Calculated properties

## IrSi (Pnma), interstitial Si
r2SCAN + transition-state theory with r2SCAN vibrations results
remark: this method missed its lab check on diffusion in compounds; the perfect crystal would probably distort at 0 K; the crystal distorts easily, so it may depend on the cell
log10(D_defect,c / cm² s⁻¹) at 300 °C: -8.0

## P42/nmc tetragonal Hf₀.₅Zr₀.₅O₂, La on 6.25% of cation sites, compensating O vacancies on 1.56% of O sites, clamped to the polar phase's (111) plane at 0% biaxial strain, in its own lowest orientation, one quasi-random Hf15Zr15La2O63 cell
HSE06 on r2SCAN+rVV10 geometries results
remark: not checked against measurements; the tetragonal cell is distorted, and is tetragonal only on average
computed band gap (counting any defect levels): 5.6 eV